When AgPtCoSc in Pmmm is calculated with HSE06 (remark: doubtful: the cell and its end members may not have kept one structure), the energy of mixing ΔE_mix (reference states: ScPt2Ag and ScCo2Ag, both in space group P4/mmm) is -2.371 meV atom⁻¹.